Calculated properties

At the DFT (r2SCAN) level, rhombohedral Na3Cd3OsO8 (R-3m, rhombohedral) shows a magnetisation μ0M of 0.057 T and an electron spin polarisation at εF of 100 %.
At the DFT (r2SCAN) level, Sc2Zn3Al (P63/mmc) shows a magnetisation μ0M of 0.059 T and an electron spin polarisation at εF of 9 %.